Computed values

HSE06 hybrid DFT predicts that P on Si's site next to interstitial H in alpha-quartz SiO2 in P3221 (net spin 1 μB at charge +1 and 0 μB at charge 0, in a metastable form at charge 0) (remark: it has rearranged away from the named sites; one charge is never the lowest (negative U); one vibration describes it poorly; such values missed their lab check) has a HR factor, q = +1, starting at the q = 0 geometry of 22, an effective phonon frequency ħΩ for charge state +1 in the +1/0 configuration coordinate diagram of 76 meV, a HR factor, q = 0, starting at the q = +1 geometry of 24, an effective phonon frequency ħΩ for charge state 0 in the +1/0 configuration coordinate diagram of 80 meV, an emission bandwidth at 0 K for electron capture by a center of charge +1 of 0.64 eV and a 0 K emission peak width (FWHM) for capture of a VBM hole by the 0 charge state of 0.60 eV. HISS predicts that interstitial Si in diamond cubic Si in Fd-3m (net spin 1 μB at charge +1 and 0 μB at charge 0, in a metastable form at charge +1) (remark: one charge is never the lowest (negative U); one vibration describes it poorly; such values missed their lab check) has a HR factor, q = +1, starting at the q = 0 geometry of 25, an effective phonon frequency ħΩ for charge state +1 in the +1/0 configuration coordinate diagram of 14 meV, a HR factor, q = 0, starting at the q = +1 geometry of 25, an effective phonon frequency ħΩ for charge state 0 in the +1/0 configuration coordinate diagram of 16 meV, an emission bandwidth at 0 K for electron capture by a center of charge +1 of 0.14 eV and a 0 K emission peak width (FWHM) for capture of a VBM hole by the 0 charge state of 0.12 eV. DD-r2SCAN gives a pair made of a gallium-site vacancy and zinc at the gallium position (V(Ga)–Zn(Ga)) in As1 Ga1 (net spin 0 μB at charge -2 and 1 μB at charge -3) (remark: the same atoms are lower as another defect; the spin is unsure; a lower electronic state was found; the pair isn't bound at some charges; one vibration describes it poorly; such values missed their lab check) a HR factor, q = -2, starting at the q = -3 geometry of 5.1, an effective phonon frequency ħΩ for charge state -2 in the -2/-3 configuration coordinate diagram of 11 meV, a HR factor, q = -3, starting at the q = -2 geometry of 62 and an effective phonon frequency ħΩ for charge state -3 in the -2/-3 configuration coordinate diagram of 15 meV. HSE06 hybrid DFT predicts that carbon at the aluminum position (C(Al)) in α-Al2O3 in R-3c, no. 167 (net spin 0 μB at charge -1 and 1 μB at charge -2, in a metastable form at charge -1) (remark: it has rearranged away from the named sites; one charge is never the lowest (negative U); one vibration describes it poorly; such values missed their lab check) has a HR factor, q = -1, starting at the q = -2 geometry of 30, an effective phonon frequency ħΩ for charge state -1 in the -1/-2 configuration coordinate diagram of 86 meV, a HR factor, q = -2, starting at the q = -1 geometry of 25, an effective phonon frequency ħΩ for charge state -2 in the -1/-2 configuration coordinate diagram of 84 meV and a 0 K emission peak width (FWHM) for capture of a VBM hole by the -2 charge state of 0.59 eV.